Computed values

* Ir3Ni7 (C2/m), neutral H interstitial, 30-atom cell: r2SCAN meta-GGA maximum host-atom displacement 0.050 Å
* ordered Mg0.5Zn0.5Se (Cm), neutral point defect O_i, 24-atom simulation cell: r2SCAN meta-GGA maximum host-atom displacement 1.183 Å
* intermetallic Ti3NbCo8 (Cm), neutral point defect V_Co (site 1 of 4), 36-atom simulation cell: r2SCAN meta-GGA maximum host-atom displacement 0.224 Å
* SrPt3Ga2 (P6/mmm), neutral H interstitial, 36-atom cell: r2SCAN meta-GGA maximum host-atom displacement 0.105 Å
* YRhAu2 (P4/mmm), neutral Ar interstitial, 32-atom cell: r2SCAN meta-GGA maximum host-atom displacement 2.923 Å
* K7TaAs4 (potassium tantalum arsenide) (Pmn21), neutral point defect V_As (6-fold site), 24-atom simulation cell: HSE06 hybrid DFT maximum host-atom displacement 0.377 Å
* LiFeSiO4 (Pc), neutral point defect V_O (site 2 of 4), 28-atom simulation cell: r2SCAN meta-GGA maximum host-atom displacement 0.225 Å
* CaMo6Te6 (calcium molybdenum telluride) (P-6), neutral point defect Mo_i, 26-atom simulation cell: r2SCAN meta-GGA maximum host-atom displacement 0.156 Å
* Mg2ZnGa9 (P4/mmm), neutral H interstitial, 24-atom cell: r2SCAN meta-GGA maximum host-atom displacement 0.415 Å
* NbVB (I4/mmm), neutral N interstitial, 30-atom cell: r2SCAN meta-GGA maximum host-atom displacement 0.445 Å
* La2MnAuN (P4/mmm), neutral La vacancy, 30-atom cell: r2SCAN meta-GGA maximum host-atom displacement 0.167 Å
* VW2TaS8 (P3m1), neutral O interstitial, 36-atom cell: rVV10 maximum host-atom displacement 0.133 Å